First-principles data

crystal; symmetry; case; method; remark; density of states within about 0.4 eV of the Fermi energy [states/eV per atom]
Pd4Ga3Ge; R3; -; PBEsol; -; 0.237
CuInSn2; P4/mmm; Ga substituting for In, 25% Ga; LDA; doubtful: the k-mesh, or the interpolation on it, may be too coarse; 0.413